LDA gives Sr8RuPt3 in Pm-3m (remark: doubtful: it includes the strain energy of another functional's geometry) a formation energy of -0.4 eV/atom.

SevenNet-l3i5 (machine-learned potential) gives Ca2Ni3Sn in R-3m a formation energy of -0.3 eV/atom.

PET-OMat-S (machine-learned potential) gives Hf2InN2 in P2/m (remark: doubtful: it includes the strain energy of another functional's geometry) a formation energy of -1.1 eV/atom.

PBEsol+D3 predicts that Ca2Au2AsSb in P3m1 has a formation energy of -0.9 eV/atom.

r2SCAN+SOC predicts that Y3Zn2Al in P4/mmm has a formation energy of -0.4 eV/atom.

rev-vdW-DF2 predicts that Ti2HfZn in I4/mmm (remark: doubtful: it includes the strain energy of another functional's geometry) has a formation energy of -0.1 eV/atom.

WC predicts that Hf2CN4 in P-3m1 (remark: doubtful: it includes the strain energy of another functional's geometry) has a formation energy of -1.2 eV/atom.

PET-OMat-S (machine-learned potential) gives Y2AlSi2 in Immm a formation energy of -0.7 eV/atom.

MACE-MPA-0 (machine-learned potential) gives V3Ag in Pm-3n a formation energy of 0.3 eV/atom.

PET-OMat-S (machine-learned potential) gives TaNb3C2P2 in P3m1 a formation energy of -0.8 eV/atom.

HSE06 gives TiRh3In2 in P4/mmm (remark: doubtful: it includes the strain energy of another functional's geometry) a formation energy of -0.8 eV/atom.

HSE06 gives Ca2AlO4 in I4/mmm (remark: doubtful: it includes the strain energy of another functional's geometry) a formation energy of -2.7 eV/atom.